Calculated properties

r²SCAN linear response, Monte Carlo run on FeCo3 (Immm, #71), transition: Curie finished: Curie temperature by linear response = 2262 K
r²SCAN linear response, Monte Carlo run on Heusler TiMnCo2 (Fm-3m, #225), transition: Curie finished: Curie temperature by linear response = 1215 K